First-principles data

We ran r2SCAN with HSE06 band edges on Li_Zn in triclinic Ga3ZnON3 (P1) (site 1a at 0.16 0.82 0.25) (remark: further charges may be stable) and found that its acceptor ionization energy (0/-) is 0.74 eV and its (0/-) thermodynamic transition level below the conduction band edge is 1.87 eV. When Mg_i in spinel Mg2GeO4 is calculated with HSE06 hybrid DFT (remark: further charges may be stable), the (2+/0) thermodynamic transition level above the valence band edge is 3.95 eV and the (2+/0) thermodynamic transition level below the conduction band edge is 1.27 eV. We ran DD-RSH-CAM on H_i in cubic ordered Ga0.75Al0.25N (P-43m) and found that its (+/-) thermodynamic transition level above the valence band edge is 3.33 eV and its (+/-) thermodynamic transition level below the conduction band edge is 0.81 eV. We ran r2SCAN+rVV10 with HSE06 band edges on As_Ge in rhombohedral GeSb2Te4 (R3m) (remark: further charges may be stable) and found that its (+/0) thermodynamic transition level above the valence band edge is 0.40 eV and its donor ionization energy (+/0) is 0.00 eV. We ran HSE06 hybrid DFT on Va_Mg in cubic SnMg2 and found that its acceptor ionization energy (0/-) is 0.01 eV, its (0/-) thermodynamic transition level below the conduction band edge is 0.18 eV, its (-/2-) thermodynamic transition level above the valence band edge is 0.06 eV and its (-/2-) thermodynamic transition level below the conduction band edge is 0.14 eV. We ran PBE0 on Mg on Si's site next to interstitial O in beta-Si3N4 (P63/m) (remark: Mg_Si–O_i can rearrange into a lower defect) and found that its (-/2-) thermodynamic transition level above the valence band edge is 2.16 eV. When Mn_Ga in orthorhombic GaCd2AgS4 (Pmn21) is calculated with DD-RSH-CAM, the (+/0) thermodynamic transition level above the valence band edge is 0.06 eV, the donor ionization energy (+/0) is 2.77 eV, the acceptor ionization energy (0/-) is 0.66 eV and the (0/-) thermodynamic transition level below the conduction band edge is 2.16 eV. When Cu_Ga in tetragonal ordered CuGa0.5Al0.5Se2 (I-42m) is calculated with r2SCAN with HSE06 band edges (remark: further charges may be stable), the (-/2-) thermodynamic transition level above the valence band edge is 1.12 eV and the (-/2-) thermodynamic transition level below the conduction band edge is 0.24 eV.